compound, space group, method, remark, result
AlGa₃N₂P₂, "Pm, monoclinic", r2SCAN meta-GGA, -, mean atomic volume 15.3 Å3/atom
FeSc₂CaO₆, "R3̄, rhombohedral", DFT-LDA, doubtful: it includes the strain energy of another functional's geometry, heat of formation -3.10 eV/atom